PET-OMAD-S (machine-learned potential) run on HgTe5 (Pmna) finished: heat of formation = 0.10 eV per atom
GFN1-xTB (tight binding) run on W3MoS4Se4 (Pmm2), +1% biaxial strain in the (010) plane finished: V/N = 18.3 Å³/atom
r²SCAN run on Cu7InO4 (P2/m) finished: lattice parameter a = 4.363 Å, b lattice parameter = 5.830 Å, c-axis lattice parameter = 6.780 Å, ρ = 6.094 g/cm³, average nearest-neighbour interatomic distance = 1.896 Å, conventional unit-cell parameter β = 99.84 degrees
GGA-PBEsol run on AuCu3-type Sn3Y finished: mean Fermi speed = 7.185 10⁵ m/s
HSE run on hexagonal La2O3, (0001)-plane biaxial strain: -2.4%, cell clamped out of plane finished: computed VBM–CBM gap = 5.31 eV; vs expt.: unstrained La2O3 (P-3m1): band gap = 6.0 eV (indirect, approximate)
GGA-PBEsol run on WBC (P-6m2) finished: density of states N(E) averaged over approximately E_F ± 0.2 eV = 0.510 states/eV per atom, mean Fermi speed = 5.162 10⁵ m/s
PET-OMat-S+D3(BJ) (machine-learned potential) run on ordered Hf0.75Zr0.25S2 (C2/m), (100) biaxial strain, ε = +1.5% finished: E(ε) − E(0) = 4.821 meV atom⁻¹, mean in-plane stress (negative in compression) = 2.376 GPa
rev-vdW-DF2 run on InCaNH2 (P-6m2) (remark: doubtful) finished: c-axis lattice parameter = 9.368 Å
GGA-PBE run on Cd4SSeTe2 (C2/m) finished: V/N = 25.8 Å³/atom
r²SCAN+D3(BJ) run on 4H-SiC finished: computed VBM–CBM gap = 2.61 eV; vs expt.: band gap = 3.26 eV (4H, below 5 K)
GGA-PBE run on theta-Ni2Si (P63/mmc) finished: density of states N(E) averaged over approximately E_F ± 0.2 eV = 0.547 states/eV per atom
HSE run on Sn2Ge2SeS2Te (P1) finished: computed VBM–CBM gap = 0.70 eV
PBE+U run on Pd2Mn3O8 (R-3m) finished: heat of formation = -1.28 eV per atom
GGA-PBE run on w-BN (P63mc), +1% biaxial strain in the (10-10) plane finished: c-axis lattice parameter = 4.267 Å, ρ = 3.391 g/cm³, average nearest-neighbour interatomic distance = 1.567 Å, shortest N nearest-neighbour distance = 1.567 Å, longest N–neighbour distance in the first coordination sphere = 1.599 Å, ε_zz (z normal to the (10-10) plane) = -0.198 %; vs expt.: unstrained BN (w-BN, wurtzite-like, P63mc): density = 3.49 g/cm³; unstrained BN (wurtzite (B4), P63mc): a = 2.55, c = 4.215 Å (X-ray powder diffraction)
GGA-PBEsol run on full-Heusler AlRu2Ti finished: density of states N(E) averaged over approximately E_F ± 0.2 eV = 0.883 states/eV per atom, mean Fermi speed = 3.370 10⁵ m/s
GGA-PBE run on MoCo (R-3m) (remark: not the ground state) finished: V/N = 13.3 Å³/atom
GGA-PBEsol run on TiSSe, two-dimensional (2D) nanosheet finished: work function = 5.61 eV
GGA-PBE run on InAlSb2 (R3m), -3% uniaxial strain along [0001], other dimensions held finished: m_e* = 0.04 m₀
SevenNet-0 (machine-learned potential) run on CoMnNb2Sb2 (R3m), -1.5% strain applied along the [11-20] axis finished: E(ε) − E(0) = 0.960 meV atom⁻¹, stress along the uniaxial loading direction (positive for tension) = -1.115 GPa
GGA-PBE run on Cd4S3Se (P3m1), -0.5% biaxial strain in the (0001) plane finished: lattice parameter a = 4.224 Å, c-axis lattice parameter = 13.90 Å, ρ = 4.830 g/cm³, average nearest-neighbour interatomic distance = 2.581 Å, shortest Se nearest-neighbour distance = 2.642 Å, longest Se–neighbour distance in the first coordination sphere = 2.684 Å
PW91 run on Ga3PAs2 (Imm2), -2.25% strain applied along the [001] axis (remark: without LO-TO splitting) finished: ω_max(Γ) = 351 1/cm
r²SCAN run on Li3PS2Se2 (Fmm2) finished: heat of formation = -0.97 eV per atom
PET-MAD-S 1.6 (machine-learned potential) run on ordered W0.5Mo0.5N (P-6m2), (0001)-plane biaxial strain: +2%, cell clamped out of plane finished: E(ε) − E(0) = 16.62 meV atom⁻¹, mean in-plane stress (negative in compression) = 12.59 GPa
AM05 run on Ca3FeN3 (P63/m), -0.5% biaxial strain in the (0001) plane finished: total magnetic moment per atom = 0.00 Bohr magnetons per atom
SCAN run on PbSi2Ge3 (I-4m2) (remark: doubtful: it includes the strain energy of another functional's geometry) finished: heat of formation = 0.17 eV per atom
rev-vdW-DF2 run on ordered W0.25Mo0.75Te2 (Imm2), under 6 GPa (remark: doubtful) finished: m_e* = 0.39 m₀
LDA run on LuCoTeSe (P3m1) finished: computed VBM–CBM gap = 0.00 eV
MACE-MPA-0+D3(BJ) (machine-learned potential) run on PtHfS2Se2 (P3m1), -1% strain applied along the [1-100] axis finished: V/N = 21.3 Å³/atom
revTPSS run on InTlMg10 (C2) (remark: doubtful: it includes the strain energy of another functional's geometry) finished: heat of formation = -0.04 eV per atom
GGA-PBEsol run on MoTaHfSi6 (P2), (100)-plane biaxial strain: +3.6%, cell clamped out of plane (remark: doubtful) finished: E(ε) − E(0) = 51.95 meV atom⁻¹
LDA run on Au (Fm-3m) finished: ρ = 19.61 g/cm³, average nearest-neighbour interatomic distance = 2.868 Å, lattice parameter a = 4.056 Å, average distance from the Au site to its 12 nearest neighbors = 2.868 Å; vs expt.: density = 19.2 g/cm³ (gold, cubic), a = 4.078 Å (fcc)
GGA-PBE run on Ru2YP2 (I4/mmm) finished: density of states N(E) averaged over approximately E_F ± 0.2 eV = 0.377 states/eV per atom